First-principles data

| Crystal | Space group | Case | Theory | Remark | Minimum Cl-O distance [Å] | Minimum Cl-Ru distance [Å] | Distance from Cl to the nearest ideal O lattice site (vacant) [Å] |
|---|---|---|---|---|---|---|---|
| ruthenium oxide | P4₂/mnm | Clᵢ diffusion, highest transition state on the 3D diffusion pathway, Cl neighbors O ×6 and Ru ×3, host O moved off-lattice, with Cl dislodging one O and taking its place in the equilibrium geometry | r2SCAN meta-GGA | run without spin, though r2SCAN would give the crystal moments | 2.05 | 2.24 | 1.01 |